DFT results

According to PET-OMat-S (machine-learned potential), BiZrSc (space group P4/nmm) has a B_0 of 70 GPa.
According to EV93, trirutile VTa₂O₆ (remark: not the ground state) has an onset energy of strong light absorption (abs. coeff. 10/μm) of 0.944 eV, a spectral reflectance at 589 nm of 14.00 %, an index of refraction n for 589 nm light of 1.886, a k at 589 nm of 0.666, an index of refraction n for 193 nm light of 2.067 and a k at 193 nm of 1.368.
According to rMGGAC, ZnCu₂SiSe₂Te₂ (space group C2) (remark: doubtful: the run may have ended in a false, metastable or unconverged electronic or spin state) has a calculated bandgap of 1.1 eV.
According to DFT (PBEsol), BaAu2Si (space group P63/mmc) has a lowest optical phonon frequency at Γ (imaginary shown as negative) of 34.20 1/cm.
At the DFT (PBEsol) level, ZnMn₃C₂ (space group P6₃/mmc) (magnetic ordering: ferromagnetic) shows an elastic modulus C13 of 135.8 GPa, an elastic modulus C33 of 310.6 GPa, an elastic modulus C44 of 104.1 GPa, a maximum atom-resolved spin moment of 1.906 μ_B, a polycrystalline Poisson's ratio ν (Hill average) of 0.273 and a longitudinal sound velocity v_l (polycrystalline) of 6.765 km s⁻¹.
According to rVV10, TaMnSe₃ (space group P2₁/m) (P = 1 GPa) has a unit-cell parameter a of 6.918 Å, a unit-cell edge length b of 3.442 Å, a unit cell dimension c of 9.278 Å, a ρ of 7.553 g/cm^3, a mean distance to the closest neighbouring atom of 2.532 Å and a shortest Mn–neighbor distance in the first coordination shell of 2.458 Å.
According to HSE06 hybrid DFT, rock-salt GaN (space group Fm-3m) (+0.75% biaxial strain in the (110) plane) has a calculated lowest direct band-gap energy E_dir of 4.003 eV, a strain energy of 1.868 meV atom⁻¹ and an average in-plane normal stress (+ tensile, − compressive) of 4.262 GPa. In experiments on unstrained GaN (hexagonal, P63mc), the band gap is 3.44 eV (298 K).
According to r2SCAN meta-GGA, Ga₂ZnAg₂S₅ (space group Cm) (ε_biax = -1% in the (001) plane) has an electron effective mass of 0.18 m₀.
At the DFT (PBEsol) level, LuYSrF₈ (space group C2/c) shows a V/N of 13 Å³ per atom.
According to DFT (PBEsol), BeMg2Te2Se (space group Cm) has a V/N of 27 Å³ per atom.
At the PET-OMat-S (machine-learned potential) level, Co₂Cr (space group Cmcm) (ε_biax = -2% in the (001) plane) shows a strain energy of 12.99 meV atom⁻¹ and an average in-plane normal stress (+ tensile, − compressive) of -10.42 GPa.
According to HSE06 hybrid DFT, In₅CoYb (space group P4/mmm) has a DOS within ~0.2 eV of E_F of 0.248 states/eV per atom.
According to r2SCAN meta-GGA, Rb2PdH6 (space group Fm-3m) has a V/N of 17 Å³ per atom.
According to PET-OMat-S (machine-learned potential), ordered Sn₀.₈Ge₀.₂S₀.₈Se₀.₂ (space group R3m) has a B_0 of 36 GPa.
According to DFT (PBEsol), ordered CaPb₂Se₁.₅S₁.₅ (space group P2/m) has a lowest optical phonon frequency at Γ (imaginary shown as negative) of 32.47 1/cm.
According to r2SCAN meta-GGA, Ir₃MoTi₄ (space group I4/mmm) (cell parameters taken from Hf₄MoIr₃) has a DOS within ~0.2 eV of E_F of 0.562 states/eV per atom, a VRH shear modulus G of 51.27 GPa, a polycrystalline Young's modulus (Hill) of 132.9 GPa, an elastic modulus C11 of 187.6 GPa, an elastic modulus C12 of 82.91 GPa and an elastic modulus C13 of 48.10 GPa.
According to DFT (PBEsol), TiTaSi₃C₅ (space group Cm) (uniaxially strained by -2% along [001]) has a calculated bandgap of 0.0 eV.
At the DFT (PBEsol) level, SrCaPd2O6 (space group Amm2) (-2.4% uniaxial strain along [010]) (remark: doubtful) shows an electron effective mass of 1.50 m₀.
According to SevenNet-0 (machine-learned potential), Ni₄PtCoW₆ (space group Amm2) (ε_biax = -4.5% in the (100) plane) has a strain energy of 70.28 meV atom⁻¹ and an average in-plane normal stress (+ tensile, − compressive) of -18.91 GPa.
According to HSE06 hybrid DFT, NbTlBa₂O₆ (space group R3̄) has a heat of formation of -2.4 eV atom⁻¹.
According to BEEF-vdW, Co₄RuZr (space group F4̄3m) (ε_biax = +2% in the (001) plane, all other strains zero) has a DOS within ~0.2 eV of E_F of 1.127 states/eV per atom, a DOS spin polarization near E_F of -60.98 % and a maximum atom-resolved spin moment of 1.526 μ_B.
According to SevenNet-0 (machine-learned potential), SnPdNiSr (space group P6̄m2) has a heat of formation of -0.5 eV atom⁻¹.
According to DFT (PBEsol), Pt2Ag5Au5 (space group Pmmm) (+1% uniaxial strain along [010]) has a DOS within ~0.4 eV of E_F of 0.381 states/eV per atom, a strain energy of 0.471 meV atom⁻¹ and a uniaxial normal stress (compression negative) of 0.902 GPa.
According to PBEsol+DMFT, MoZrS₂Te₂ (space group P3m1) has a maximum dynamically screened moment of a d shell in the paramagnetic state of 0.000 μ_B, a max. instantaneous d moment of 1.801 μ_B and a quasiparticle mass enhancement of 1.015.